First-principles data

[r2SCAN ΔSCF on r2SCAN+rVV10 geometries] hydroxylated (001) face of monoclinic-phase HfO2 bearing 7.6 bridging OH groups per square nanometer, C atom (in C11H24N3Zr; bonded to H, 2 C and Zr) of reacted ZrCp(NMe2)3 (turned into C11H24N3Zr (with H from the slab, on Hf and O)), coverage = 0.95/nm2 (remark: its lab check passed, but had no case like this; other products may be lower): C 1s core-level binding energy (CLBE, from the surface's pre-adsorption vacuum level, aligned to one measured peak) = 288.54 eV
[HSE06 ΔSCF on r2SCAN+rVV10 geometries] bare β-Si3N4(0001), C atom (bonded to H and 2 C, and to Si of the surface) of intact adsorbed Pt(MeCp)Me3, coverage 0.67 per nm² (remark: its lab check passed, but had no case like this; the surface is metastable, as it has a lower form; partly dissociated, with a bond stretched by over 18%; at best metastable, as a reacted form is lower): C 1s core-level binding energy (CLBE, from the surface's pre-adsorption vacuum level, aligned to one measured peak) = 289.89 eV
[HSE06 ΔSCF on r2SCAN+rVV10 geometries] α-quartz SiO2(10-10) (vicinal silanol density 7.6 nm⁻²), C atom (bonded to 3 H and In; one of 3 alike) of intact adsorbed InMe3, coverage = 0.76/nm2 (remark: its lab check passed, but had no case like this): C 1s core-level binding energy (CLBE, from the surface's pre-adsorption vacuum level, aligned to one measured peak) = 288.99 eV
[PBEsol ΔSCF on r2SCAN+rVV10 geometries] uncovered (110) face of tantalum, C atom (in C4H12NSi; bonded to 3 H and N; one of 2 alike) of reacted SiMe2(NMe2)2 (split into C4H12NSi (on Ta), C2H5N (on Ta) and H (on Ta)), coverage = 0.81/nm2 (remark: its lab check passed, but had no case like this; other products may be lower): C 1s binding energy (referenced to the Fermi level, calibrated to one measured line) = 285.58 eV
[HSE06 ΔSCF on r2SCAN+rVV10 geometries] hydroxylated monoclinic ZrO2(-111), with 4.5 bridging OH per nm², C atom (bonded to 2 H, C and P) of intact adsorbed BuPO3H2, coverage 0.75 per nm² (remark: its lab check passed, but had no case like this; at best metastable, as a reacted form is lower): C 1s core-level binding energy (CLBE, from the surface's pre-adsorption vacuum level, aligned to one measured peak) = 290.09 eV
[RPBE ΔSCF on r2SCAN+rVV10 geometries] uncovered (110) face of molybdenum, C atom (bonded to H and 2 C, and to 2 Mo of the surface; one of 2 alike) of intact adsorbed RuCp2, coverage = 0.89/nm2 (remark: its lab check passed, but had no case like this; partly dissociated, with a bond stretched by over 18%): C 1s binding energy (referenced to the Fermi level, calibrated to one measured line) = 284.18 eV
[r2SCAN ΔSCF on r2SCAN+rVV10 geometries] Ir(111), with a quarter layer of O in fcc hollows (2×2), C atom (bonded to H, 2 C and Ir; C-C 1.43 to 1.51 Å, C-Ir 2.18 Å; one of 4 alike) of intact adsorbed (1,3-cyclohexadiene)(methylcyclopentadienyl)iridium, coverage 0.98 per nm² (remark: its lab check passed, but had no case like this; partly dissociated, with a bond stretched by over 18%; a bond of the surface opens): C 1s binding energy (referenced to the Fermi level, calibrated to one measured line) = 284.10 eV
[PBEsol ΔSCF on r2SCAN+rVV10 geometries] OH-terminated amorphous InGaZnO4 (6.9 OH nm⁻²), C atom (bonded to 2 H, N and C; one of 4 alike) of intact adsorbed Hf(NEtMe)4, coverage = 0.43/nm2 (remark: its lab check passed, but had no case like this; one small patch, and a learned potential made the glass; the surface is metastable, as it has a lower form; at best metastable, as a reacted form is lower): C 1s core-level binding energy (CLBE, from the surface's pre-adsorption vacuum level, aligned to one measured peak) = 290.20 eV